| compound | case | theory | remark | initial-state chemical shift of the O 1s binding energy from its mean in the defect-free film [eV] | initial-state O 1s core-level binding energy shift relative to the same atom in the defect-free structure [eV] |
|---|---|---|---|---|---|
| a-InGaZnO4 (low density, 5.53 g/cc) | O atom (bonded to 1 In and 2 Ga; 2.29 Å from the defect) at an O vacancy holding two H (charge +2; as one H on metal and a hydroxyl; the missing O was bonded to 1 In, 1 Ga and 1 Zn; nearest metals Zn at 1.9 Å, In at 2.1 Å, Ga at 2.7 Å, Zn at 3.4 Å and Zn at 3.4 Å) | r2SCAN | not checked against measurements; a learned potential made the glass; without the cell's charged background, about 0.2 eV higher per unit of positive charge; with the core hole its sign may differ | 0.45 | 0.26 |
| amorphous phase of In-Ga-Zn-O with 10:1:1 cation stoichiometry | O atom (bonded to 4 In; 3.19 Å from the defect) at an O vacancy holding two H (charge +2; as one H on metal and a hydroxyl; the missing O was bonded to 2 In, 1 Ga and 1 Zn; nearest metals In at 2.1 Å, Zn at 2.2 Å, In at 2.2 Å, Ga at 2.4 Å and Ga at 3.7 Å) | r2SCAN | not checked against measurements; a learned potential made the glass; without the cell's charged background, about 0.2 eV higher per unit of positive charge; with the core hole its sign may differ | 0.42 | -0.02 |
| amorphous In-Ga-Zn oxide (In:Ga:Zn = 2:1:1) | O atom (bonded to 2 In and 1 Ga; 1.69 Å from the defect) at interstitial H (charge -1; as a hydroxyl; nearest metals Zn at 2.5 Å, Zn at 2.6 Å, In at 2.6 Å, In at 2.8 Å and Ga at 2.8 Å) | r2SCAN | not checked against measurements; a learned potential made the glass; metals trap two of the electrons, and in HSE06 such forms are almost never as stable as charge +1; includes a lasting rearrangement of the glass; without the cell's charged background, about 0.2 eV higher per unit of positive charge; with the core hole its sign may differ | -0.30 | 0.12 |
| a-In-Ga-O (cation ratio In:Ga = 1:1) | O atom (bonded to 3 In and 1 Ga; 3.48 Å from the defect) at interstitial H (charge +1; as a hydroxyl; nearest metals Ga at 2.5 Å, Ga at 2.7 Å, In at 2.7 Å, In at 2.7 Å and Ga at 2.8 Å) | r2SCAN | not checked against measurements; a learned potential made the glass; without the cell's charged background, about 0.2 eV higher per unit of positive charge; with the core hole its sign may differ | 0.43 | 0.10 |
| Ga2O3 in the amorphous state | O atom (bonded to 3 Ga; 3.41 Å from the defect) at interstitial H (charge -1; as a hydroxyl; nearest metals Ga at 2.4 Å, Ga at 2.5 Å, Ga at 2.5 Å, Ga at 2.6 Å and Ga at 2.9 Å) | r2SCAN | not checked against measurements; a learned potential made the glass; metals trap two of the electrons, and in HSE06 such forms are almost never as stable as charge +1; without the cell's charged background, about 0.2 eV higher per unit of positive charge; with the core hole its sign may differ | -0.40 | -0.28 |